Crystal  Symmetry  System  Method  V/N [Å³ per atom]
ZnSnAsSb  I212121  -  r2SCAN meta-GGA  28.4
ordered AlAs0.2Sb0.8  R3m  +3% uniaxial deformation along [1-100]  DFT-LDA  27.9